Computed values

Calculations on FeAl₂S₄ in P-3m1, trigonal with r2SCAN+rVV10 yield a largest atomic moment of 3.41 μB, a magnetisation of 0.00 T and a lead of parallel spins over the best other order of -5 meV per magnetic atom.
Calculations on BaSr₂Mn₂Si₄O₁₄ in C2, monoclinic with r2SCAN (remark: the magnetic order is undecided) yield a largest atomic moment of 3.25 μB, a magnetisation of 0.32 T and a lead of parallel spins over the best other order of 0.0 meV per magnetic atom.
With r2SCAN, we obtain for MnFe₃Ga₂ in C2/c, monoclinic a largest atomic moment of 3.12 μB, a magnetisation of 1.54 T, a size of the spin polarisation at Fermi level of 11 % and a lead of parallel spins over the best other order of 74 meV per magnetic atom.
Calculations on CuNi2O4 in Fd-3m with r2SCAN yield a largest atomic moment of 0.82 μB, a magnetisation of 0.17 T and a size of the spin polarisation at Fermi level of 100 %.
Calculations on HoFe₂Al in P6₃/mmc, hexagonal with r2SCAN (remark: 4f moments left out) yield a largest atomic moment of 2.46 μB, a magnetisation of 0.00 T, a size of the spin polarisation at Fermi level of 0.00 % and a lead of parallel spins over the best other order of -25 meV per magnetic atom.
With r2SCAN+U, we obtain for Ca5VO6 in C2/m a largest atomic moment of 2.30 μB, a magnetisation of 0.00 T and a lead of parallel spins over the best other order of -6 meV per magnetic atom.
Measurements on Mn2As (P4/nmm) find an ordered moment of 3.5 μB (tetragonal, for Mn, 290 K, Mn II site). With r2SCAN, we obtain for Mn₂As in P4/nmm, tetragonal (remark: the magnetic order is undecided) a largest atomic moment of 3.99 μB, a magnetisation of 0.00 T, a size of the spin polarisation at Fermi level of 0.00 % and a lead of parallel spins over the best other order of -121 meV per magnetic atom.
With r2SCAN, we obtain for Zr₂CoSi₂ in C2/m, monoclinic a largest atomic moment of 0.92 μB, a magnetisation of 0.00 T, a size of the spin polarisation at Fermi level of 0.00 % and a lead of parallel spins over the best other order of -11 meV per magnetic atom.